Calculated properties

Task: estimate the HSE06 on r2SCAN geometries result for an O atom (bonded to 2 In, 1 Ga and 1 Zn; 2.84 Å from the defect) at an O vacancy holding two H (charge 0; as two H on metals; the missing O was bonded to 1 In and 3 Zn; nearest metals Zn at 1.9 Å, In at 2.0 Å, Zn at 2.1 Å, Zn at 2.9 Å and Zn at 3.1 Å) in reduced-density amorphous InGaZnO4 (ρ = 4.75 g cm⁻³) (remark: such values missed their lab check; a learned potential made the glass).
Answer: electric quadrupole coupling constant C_Q of the O-17 nucleus 3.64 MHz